GdTaB4 [P6/mmm] / r2SCAN meta-GGA / ΔEf -0.75 eV per atom
Nd2Y [R-3m] / r2SCAN meta-GGA (remark: 4f moments left out) / net spin moment 0.00 Bohr magnetons per atom
La2ZnO2 [I4/mmm] / anisotropic Eliashberg theory in r²SCAN / superconducting transition temperature from anisotropic Eliashberg theory in r2SCAN, including any correction for spin-orbit coupling 6.3 K
LaSeF [P63/mmc] / a photodiode's simulation (drift-diffusion, with HSE06's gap and AMSET on r²SCAN's bands) / photodetector bandwidth 1.59 GHz / bandwidth-efficiency product 1.59 GHz / J_sat 142.1 A/cm² / quantum efficiency at a wavelength of 193 nm 100 %
SiTeS [P2_1/c] / HSE06 hybrid DFT / volume 34.0 Å^3/atom
Hg2CdS3 [Cc] / evGW0 / theoretical band-gap energy 0.92 eV
KSrNb2O6 [P4/mmm] / r²SCAN, from the Fermi surface / average plasma frequency 3.82 eV
BaTe3 [P-42_1m] / r²SCAN+rVV10 / modulus of elasticity in shear 20 GPa / elastic modulus (E) 49 GPa
(20-1)-oriented thortveitite-type Sc2Ge2O7 surface / r2SCAN meta-GGA / E_surf 1.10 J/m^2
HgZn2S3 [Cc] / r2SCAN meta-GGA / aa component of the lattice thermal conductivity tensor at room temperature (BTE with r2SCAN force constants) 2.28 W/mK / b-axis lattice thermal conductivity at room temperature from the Boltzmann transport equation with r2SCAN 1.67 W/mK / lattice contribution to the c-axis thermal conductivity at room temperature from Boltzmann transport theory at the r2SCAN level 2.47 W/mK / mean free path above which phonons carry half of the heat at room temperature (Boltzmann transport, r²SCAN) 59.7 nm / average lattice thermal conductivity κL at room temperature without isotope scattering (Boltzmann transport equation, r2SCAN) 2.14 W/mK / four-phonon scattering rate of heat-carrying phonons normalized to their total rate at room temperature (Boltzmann equation, r2SCAN functional) 25.3 %
Sc2OsRh [Fm-3m] / G₀W₀@r²SCAN / τe at 2 eV (G₀W₀) 11.9 fs / electron IMFP at 2 eV (G0W0) 5.5 nm / electron IMFP at 5 eV (G0W0) 1.0 nm / hot-hole lifetime at 2 eV (G0W0) 6.3 fs / inelastic mean free path (IMFP) of 2 eV holes from G₀W₀ 1.8 nm
In3Se2S2 [C2/m] / r²SCAN+rVV10 / net spin moment 0.00 Bohr magnetons per atom
TlLaTe4 [P4/nbm] / AMSET without the carriers' screening of phonons (r²SCAN's bands fitted to HSE06's, with spin-orbit coupling) / ratio of POP to total scattering rate for holes in the pristine crystal at T = 600 K 96 % / p-type power factor anisotropy at 600 K (AMSET, best-axis peak over worst-axis value at the same doping) 132.8 / AMSET best-axis power factor S²σ at optimal hole doping at 600 K 13.0 μW/(cm K²) / σ (p = 10¹⁹ cm⁻³, 600 K, AMSET) 35 S/cm / AMSET carrier mobility at a p-type doping level of 10¹⁹ cm⁻³ and T = 600 K 22 cm2/V·s
PdGeTe4 [P-3m1] / rev-vdW-DF2 / volume 26.3 Å^3/atom
Cu2GaAlS4 [I-4] / r2SCAN meta-GGA / volume 18.5 Å^3/atom
NaCuO [I4/mmm], temperature: 300, carriers: holes, doping: 19 / AMSET, without screening, in r²SCAN with spin-orbit coupling / hole mobility at room temperature (AMSET) 2 cm2/V·s / p-type Seebeck coefficient S (10¹⁹ cm⁻³, 300 K, AMSET) 504 uV/K / AMSET power factor S²σ at optimal hole doping at room temperature 2.4 μW/(cm K²)